Calculated properties

oxygen vacancy (V_O) close to the interface between amorphous SiO2 and amorphous InGaZnO4 (model 2), 2.3 Å into the amorphous InGaZnO4 from interface 1, at a site bonded to 1 Ga + 1 In + 1 Zn
functional: TASK
remark: one site in one model; a metastable level in HSE06; includes a wider rearrangement of the stack; the same calculation in HSE06 missed its lab check
thermodynamic transition level ε(+1/0) relative to the valence band maximum of amorphous InGaZnO4: 1.34 eV